Calculated properties

HgF in #139 / r²SCAN / theoretical Kane energy of the transition across the least direct gap 5.97 eV
InGaSeS in P-3m1 / r²SCAN / theoretical Kane energy of the transition across the least direct gap 2.79 eV / theoretical height of the onset of absorption above the band gap 0.55 eV